Computed values

Formula, Symmetry, System, Functional, Remark, Surface energy [J/m2]
WAlB, Cmcm, (010) surface, r²SCAN, -, 2.13
TbFe2Si2, I4/mmm, "(001) surface, no spin", r²SCAN, -, 1.79
YPd2In, Fm-3m, (111) surface, GGA-PBE, -, 1.19
Cs2NbVO6, P21/m, (100) surface, r²SCAN+rVV10, -, 0.43
CeThN₂BrCl, P4mm, (001)-oriented surface, r²SCAN, -, 0.12
Li₂PtAl, F4̄3m, (111)-oriented surface, r²SCAN+rVV10, -, 1.02
Zr₂ReRh, Fm3̄m, (331)-oriented surface, r²SCAN+rVV10, -, 2.73
WOSe₂, P4/mbm, "(110)-oriented surface, a different cut", r²SCAN+rVV10, -, 0.76
TaReO6, R3, (01-15) surface, r²SCAN+rVV10, -, 1.06
KNb₂Se₄, P3̄m1, (0001)-oriented surface, r²SCAN, -, 0.05
B11 TiAu, -, (001)-oriented surface, r²SCAN, -, 1.58
DyThAsS2, Pnma, "(100) surface, another cut", r²SCAN, may be polar, 1.10
T2-molybdenum borosilicide, -, (101)-oriented surface, r²SCAN+rVV10, -, 3.46
Sc₂MgPo₂Te₂, R3̄m, (0001)-oriented surface, r²SCAN+rVV10, -, 0.14
Er₃Pt₂, C2/m, (203̄)-oriented surface, r²SCAN, -, 1.07
LiRaPt₂Al₂, P6₃/mmc, (0001)-oriented surface, r²SCAN+rVV10, -, 0.88